Computed values

Formula	Case	Method	Remark	M_tot (spin) for charge state +3 [μB]	d(S–O), shortest bond of the S atom, q = +3 [Å]	net atomic charge on the S atom from IAO population analysis, charge state +3 [e]	Maximum Hirshfeld spin moment on a single atom (S), charge state +3 [μB]
defect complex of an oxygen vacancy and an added sulfur atom near the a-SiO2/a-InGaZnO4 heterointerface (model 2)	0.4 Å into the amorphous SiO2 from interface 1	HSE06	one site in one model	1	1.584	0.51	0.68